With r2SCAN meta-GGA, we obtain for a (012) slab of orthorhombic C₂Zr₃ in Fddd an E_vac − E_F of 3.11 eV. Calculations on tetragonal Cu₄Ge₆Zr₃ in I4/mmm with r²SCAN+rVV10 yield a degree of elongation of the equilibrium particle shape of 1, a flatness of the minimum-surface-energy crystal shape of 1.083, a dominant facet family's share of the equilibrium crystal shape (ECS) area of 42 %, a weighted surface energy of the Wulff shape of 1.62 J m-2, a nanoparticle formation energy (size 5 nm) of -0.272 eV atom⁻¹ and a Wadell sphericity of the Wulff polyhedron of 0.94. Calculations on orthorhombic CaCu₄Pt in Cmmm with r2SCAN meta-GGA yield a shear modulus of 55 GPa and a Young's modulus (Y) of 144 GPa. With r2SCAN meta-GGA, we obtain for tetragonal MnNbPd₆ in P4/mmm a K_0 of 183 GPa. With DFT (PBEsol), we obtain for tetragonal Ag₆CaSi₂ in P4/mmm a mass per unit volume of 7.72 g/cm3, a decomposition energy ΔE_d (compound minus competing phases) of 13 meV per atom and a DOS(E_F) of 0.30 per eV per atom. Calculations on triclinic Al₈As₈Ga₈NP₇ in P1 with r²SCANh yield a calculated VBM–CBM gap of 1.58 eV. With r2SCAN meta-GGA, we obtain for monoclinic O₈Sb₂Zn₃ in C2/c a calculated VBM–CBM gap of 2.20 eV. With r²SCAN+U, we obtain for ZnScMo3O8 in Cc (remark: the magnetic order is undecided) a magnetic moment per atom of 0.00 μB per atom. With r2SCAN meta-GGA, we obtain for Cs3AuGe4 in Pmmn a mass per unit volume of 4.99 g/cm3, a decomposition energy ΔE_d (compound minus competing phases) of -54 meV per atom and an E_coh per atom of 2.97 eV atom⁻¹. Calculations on a (111) slab of cubic Fe₄NbSc in F4̄3m with RPBE yield a H adsorption energy (RPBE) of -0.687 eV. With r²SCAN+rVV10, we obtain for triclinic Rh₇Te₁₀ in P1̄ a volume per atom of 22.3 Å³ per atom. Calculations on rhombohedral AgO₂Tl in R3̄m with r²SCAN+rVV10 yield a magnetic moment per atom of 0.00 μB per atom.